Calculations on LuMgOsY (F$\bar{4}$3m, cubic) (+1.6% axial strain in the [110] direction) with WC yield a density of electronic states g(E) within roughly 0.2 eV on either side of the Fermi level of 0.593 states/eV per atom and an average v$_F$ of 4.612 10⁵ m/s.
With PBEsol, we obtain for YIn2GaN4 (I4/mmm) (on the lattice of YSc2GaN4) a mean distance to the closest neighbouring atom of 2.148 angstrom and a mean distance between the indium site and the 6 closest atoms of 2.274 angstrom.
Calculations on AlGaP2 (P3m1) with GFN1-xTB (tight binding) yield a V/N of 21.9 Å^3/atom.
Calculations on Al$_2$GaInO$_6$ (Cm, monoclinic) (biaxially strained by +4.5% in the (100) plane) with HSE06@PBE yield a calculated E$_{gap}$ of 4.18 eV.